Computed values

* Nd4GeSe3 (I4/mmm): DFT (r2SCAN) elongation ratio of the Wulff shape 1.05, ECS flatness 1, weighted surface energy γ̄ (Wulff shape) 0.63 J/m², E_f of a 5 nm nanoparticle -1.771 eV atom⁻¹, particle sphericity from the Wulff construction 0.81
* Ti2Rh5Sn (Pbam): r²SCAN+rVV10 elongation ratio of the Wulff shape 1.05, ECS flatness 1.016, fractional area of the dominant set of symmetry-equivalent faces on the Wulff polyhedron 22 %, weighted surface energy γ̄ (Wulff shape) 2.52 J/m², E_f of a 5 nm nanoparticle -0.509 eV atom⁻¹, particle sphericity from the Wulff construction 0.95
* Sc3Hf2Sb3 (P63/mcm): DFT (r2SCAN) elongation ratio of the Wulff shape 1, ECS flatness 1.013, fractional area of the dominant set of symmetry-equivalent faces on the Wulff polyhedron 38 %, weighted surface energy γ̄ (Wulff shape) 1.27 J/m², E_f of a 5 nm nanoparticle -0.596 eV atom⁻¹, particle sphericity from the Wulff construction 0.96
* Tm4ZrN5 (I4/m): DFT (r2SCAN) elongation ratio of the Wulff shape 1, ECS flatness 1.02, weighted surface energy γ̄ (Wulff shape) 1.36 J/m², E_f of a 5 nm nanoparticle -1.951 eV atom⁻¹, particle sphericity from the Wulff construction 0.81
* Cu5Au4Al (P-1): r²SCAN+rVV10 elongation ratio of the Wulff shape 1.03, ECS flatness 1.01, fractional area of the dominant set of symmetry-equivalent faces on the Wulff polyhedron 17 %, weighted surface energy γ̄ (Wulff shape) 1.51 J/m², E_f of a 5 nm nanoparticle 0.050 eV atom⁻¹, particle sphericity from the Wulff construction 0.94
* ordered CdSn0.5Si0.5As2 (I-4): r²SCAN+rVV10 elongation ratio of the Wulff shape 1.02, ECS flatness 1, fractional area of the dominant set of symmetry-equivalent faces on the Wulff polyhedron 40 %, weighted surface energy γ̄ (Wulff shape) 0.759 J/m², E_f of a 5 nm nanoparticle -0.028 eV atom⁻¹, particle sphericity from the Wulff construction 0.95
* Ba2Ca3Mg2 (Cmmm): r²SCAN+rVV10 elongation ratio of the Wulff shape 1, ECS flatness 1.536, fractional area of the dominant set of symmetry-equivalent faces on the Wulff polyhedron 36 %, weighted surface energy γ̄ (Wulff shape) 0.46 J/m², E_f of a 5 nm nanoparticle 0.146 eV atom⁻¹, particle sphericity from the Wulff construction 0.89
* YTe2 (C2/m): DFT (r2SCAN) elongation ratio of the Wulff shape 1.18, ECS flatness 1.53, fractional area of the dominant set of symmetry-equivalent faces on the Wulff polyhedron 42 %, weighted surface energy γ̄ (Wulff shape) 0.322 J/m², E_f of a 5 nm nanoparticle -1.258 eV atom⁻¹, particle sphericity from the Wulff construction 0.82
* CuAu-ordered GaAs0.5P0.5 (P-4m2): r²SCAN+rVV10 elongation ratio of the Wulff shape 1.008, ECS flatness 1, fractional area of the dominant set of symmetry-equivalent faces on the Wulff polyhedron 65 %, weighted surface energy γ̄ (Wulff shape) 0.95 J/m², E_f of a 5 nm nanoparticle -0.304 eV atom⁻¹, particle sphericity from the Wulff construction 0.92
* KAgPS3 (C2/m): r²SCAN+rVV10 elongation ratio of the Wulff shape 2.45, ECS flatness 1, fractional area of the dominant set of symmetry-equivalent faces on the Wulff polyhedron 51 %, weighted surface energy γ̄ (Wulff shape) 0.32 J/m², E_f of a 5 nm nanoparticle -0.623 eV atom⁻¹, particle sphericity from the Wulff construction 0.83
* NpNbO4 (C2/c): DFT (r2SCAN) elongation ratio of the Wulff shape 1.07, ECS flatness 1.27, fractional area of the dominant set of symmetry-equivalent faces on the Wulff polyhedron 25 %, weighted surface energy γ̄ (Wulff shape) 0.97 J/m², E_f of a 5 nm nanoparticle -3.171 eV atom⁻¹, particle sphericity from the Wulff construction 0.927
* stannite CuZn2InS4 (I-42m): r²SCAN+rVV10 elongation ratio of the Wulff shape 1.06, ECS flatness 1, fractional area of the dominant set of symmetry-equivalent faces on the Wulff polyhedron 54 %, weighted surface energy γ̄ (Wulff shape) 0.71 J/m², E_f of a 5 nm nanoparticle -0.683 eV atom⁻¹, particle sphericity from the Wulff construction 0.93
* KDySe2 (R-3m): r²SCAN+rVV10 elongation ratio of the Wulff shape 1, ECS flatness 1.02, fractional area of the dominant set of symmetry-equivalent faces on the Wulff polyhedron 83 %, weighted surface energy γ̄ (Wulff shape) 0.52 J/m², E_f of a 5 nm nanoparticle -1.929 eV atom⁻¹, particle sphericity from the Wulff construction 0.84
* tau-Ti3Co20B6: DFT (r2SCAN) elongation ratio of the Wulff shape 1, ECS flatness 1, weighted surface energy γ̄ (Wulff shape) 2.76 J/m², E_f of a 5 nm nanoparticle -0.062 eV atom⁻¹, particle sphericity from the Wulff construction 0.98
* ZnSc4N3 (P63/mmc): DFT (r2SCAN) (remark: with most of the surface rearranged) elongation ratio of the Wulff shape 1.18, ECS flatness 1, fractional area of the dominant set of symmetry-equivalent faces on the Wulff polyhedron 63 %, weighted surface energy γ̄ (Wulff shape) 1.40 J/m², E_f of a 5 nm nanoparticle -1.508 eV atom⁻¹
* Mg2Co3O8 (R-3m): DFT (r2SCAN) elongation ratio of the Wulff shape 1, ECS flatness 1.36, weighted surface energy γ̄ (Wulff shape) 1.285 J/m², E_f of a 5 nm nanoparticle -1.593 eV atom⁻¹, particle sphericity from the Wulff construction 0.94
* ordered Mg0.5Cd0.5SnAs2 (I-4): r²SCAN+rVV10 elongation ratio of the Wulff shape 1.03, ECS flatness 1, fractional area of the dominant set of symmetry-equivalent faces on the Wulff polyhedron 34 %, weighted surface energy γ̄ (Wulff shape) 0.76 J/m², E_f of a 5 nm nanoparticle -0.127 eV atom⁻¹, particle sphericity from the Wulff construction 0.96
* Nb4SiC3 MAX phase: DFT (r2SCAN) elongation ratio of the Wulff shape 1.16, ECS flatness 1, fractional area of the dominant set of symmetry-equivalent faces on the Wulff polyhedron 33 %, weighted surface energy γ̄ (Wulff shape) 2.17 J/m², E_f of a 5 nm nanoparticle -0.398 eV atom⁻¹, particle sphericity from the Wulff construction 0.95
* Pd2Cu (I4/mmm): DFT (r2SCAN) elongation ratio of the Wulff shape 1, ECS flatness 1.04, weighted surface energy γ̄ (Wulff shape) 1.65 J/m², E_f of a 5 nm nanoparticle 0.100 eV atom⁻¹, particle sphericity from the Wulff construction 0.94
* TaMoN (P4/nmm): DFT (r2SCAN) elongation ratio of the Wulff shape 1, ECS flatness 1.74, fractional area of the dominant set of symmetry-equivalent faces on the Wulff polyhedron 47 %, weighted surface energy γ̄ (Wulff shape) 2.097 J/m², E_f of a 5 nm nanoparticle -0.649 eV atom⁻¹, particle sphericity from the Wulff construction 0.82
* ZrSiS (zirconium silicon sulfide) (P4/nmm): DFT (r2SCAN) elongation ratio of the Wulff shape 1, ECS flatness 3.69, fractional area of the dominant set of symmetry-equivalent faces on the Wulff polyhedron 63 %, weighted surface energy γ̄ (Wulff shape) 0.746 J/m², E_f of a 5 nm nanoparticle -1.222 eV atom⁻¹, particle sphericity from the Wulff construction 0.70
* In2Si2O7 (indium disilicate) (C2/m): DFT (r2SCAN) elongation ratio of the Wulff shape 1.12, ECS flatness 1.28, fractional area of the dominant set of symmetry-equivalent faces on the Wulff polyhedron 51 %, weighted surface energy γ̄ (Wulff shape) 1.19 J/m², E_f of a 5 nm nanoparticle -2.393 eV atom⁻¹, particle sphericity from the Wulff construction 0.903
* GeO (P212121): DFT (r2SCAN) elongation ratio of the Wulff shape 1.08, ECS flatness 1.19, fractional area of the dominant set of symmetry-equivalent faces on the Wulff polyhedron 34 %, weighted surface energy γ̄ (Wulff shape) 0.31 J/m², E_f of a 5 nm nanoparticle -1.133 eV atom⁻¹, particle sphericity from the Wulff construction 0.89
* BaBiAs2 (C2/m): r²SCAN+rVV10 elongation ratio of the Wulff shape 1.03, ECS flatness 1.322, fractional area of the dominant set of symmetry-equivalent faces on the Wulff polyhedron 24 %, weighted surface energy γ̄ (Wulff shape) 0.55 J/m², E_f of a 5 nm nanoparticle -0.579 eV atom⁻¹, particle sphericity from the Wulff construction 0.93